When rhombohedral ordered Sn₀.₅Si₁.₅S₃ [R3, #146] is calculated with r2SCAN+rVV10 (remark: doubtful: the cell and its end members may not have kept one structure), the formation energy referenced to the R3̄ phases of Si₂S₃ and Sn₂S₃ is -70.69 meV/atom.